Calculated properties

Li6Sb2Se3S3 (P1, #1) | DFT-PBE | cell volume per atom: 22 Å^3/atom
Si4Ge3Sn (P3m1) | DFT-PBEsol | cell volume per atom: 22 Å^3/atom
GaAlP2 (R3m) | SevenNet-l3i5+D3(BJ) (machine-learned potential) | cell volume per atom: 20 Å^3/atom
CuAu-ordered Ga2AsSb (P-4m2) | DFT-PBE | cell volume per atom: 27 Å^3/atom
Cd12S9TeSe2 (P31m, #157) | DFT-PBEsol | cell volume per atom: 26 Å^3/atom
Hf3TiS8 (P-3m1) | PBE+D3(BJ) | cell volume per atom: 21 Å^3/atom
Na2TaNbO6 (Fm-3m, #225) | DFT-PBEsol | cell volume per atom: 12 Å^3/atom
Ba2ZrTiO6 (Fm-3m, #225) | WC | cell volume per atom: 14 Å^3/atom